Q: What does r2SCAN meta-GGA give for Ca2Y2Pt3 (R-3m)?
A: The average QTAIM charge of Ca is 1.31 e, the average QTAIM charge of Y is 1.69 e and the average QTAIM charge of Pt is -2.00 e.

Task: estimate the r2SCAN meta-GGA result for Mg2Zr2Rh3 (R-3m).
Answer: average QTAIM charge of Mg 1.48 e, average QTAIM charge of Zr 1.57 e and average QTAIM charge of Rh -2.03 e

Q: What does r2SCAN+rVV10 give for RuBrCl2 (Ama2)?
A: The average QTAIM charge of Ru is 1.03 e, the average QTAIM charge of Br is -0.24 e and the average QTAIM charge of Cl is -0.40 e.

Q: What does r2SCAN+U give for Li4PbMnO6 (C2)?
A: The average QTAIM charge of Li is 0.90 e, the average QTAIM charge of Pb is 2.08 e, the average QTAIM charge of Mn is 1.98 e and the average QTAIM charge of O is -1.28 e.

Task: estimate the r2SCAN+U+rVV10 result for KIn2CrCl6 (P2_1/c).
Answer: average QTAIM charge of K 0.86 e, average QTAIM charge of In 0.80 e, average QTAIM charge of Cr 1.67 e and average QTAIM charge of Cl -0.69 e

Task: estimate the r2SCAN+rVV10 result for C12H6F4 (P-1).
Answer: average QTAIM charge of C 0.18 e, average QTAIM charge of H 0.08 e and average QTAIM charge of F -0.68 e

Q: What does r2SCAN+rVV10 give for Fr3H2F (Immm)?
A: The average QTAIM charge of Fr is 0.80 e, the average QTAIM charge of H is -0.75 e and the average QTAIM charge of F is -0.90 e.

Task: estimate the r2SCAN meta-GGA result for Cr3Se2S2 (C2/m).
Answer: average QTAIM charge of Cr 1.28 e, average QTAIM charge of Se -0.93 e and average QTAIM charge of S -0.99 e

Q: What does r2SCAN+U give for Ba3CoNb2O9 (P-3m1)?
A: The average QTAIM charge of Ba is 1.59 e, the average QTAIM charge of Co is 1.44 e, the average QTAIM charge of Nb is 2.80 e and the average QTAIM charge of O is -1.31 e.

Q: What does r2SCAN meta-GGA give for Ba5Ir2 (C2/c)?
A: The average QTAIM charge of Ba is 0.83 e and the average QTAIM charge of Ir is -2.08 e.

Task: estimate the r2SCAN+rVV10 result for Sc4SnBiTe2 (P2/m).
Answer: average QTAIM charge of Sc 1.54 e, average QTAIM charge of Sn -1.79 e, average QTAIM charge of Bi -1.58 e and average QTAIM charge of Te -1.40 e

Q: What does r2SCAN meta-GGA give for CeCuIn (P-62m)?
A: The average QTAIM charge of Ce is 1.29 e, the average QTAIM charge of Cu is -0.86 e and the average QTAIM charge of In is -0.43 e.

Task: estimate the r2SCAN meta-GGA result for Ca2PdSnO6 (P21/c).
Answer: average QTAIM charge of Ca 1.60 e, average QTAIM charge of Pd 1.52 e, average QTAIM charge of Sn 2.54 e and average QTAIM charge of O -1.21 e

Task: estimate the r2SCAN meta-GGA result for Ba5TiN4F2 (Amm2).
Answer: average QTAIM charge of Ba 1.37 e, average QTAIM charge of Ti 1.96 e, average QTAIM charge of N -1.77 e and average QTAIM charge of F -0.88 e

Q: What does r2SCAN+rVV10 give for LaMo6Te8 (R-3)?
A: The average QTAIM charge of La is 1.71 e, the average QTAIM charge of Mo is 0.57 e and the average QTAIM charge of Te is -0.64 e.

Q: What does r2SCAN+rVV10 give for ordered SnTe0.8S0.2 (I4/mmm)?
A: The average QTAIM charge of Sn is 0.75 e, the average QTAIM charge of Te is -0.68 e and the average QTAIM charge of S is -1.03 e.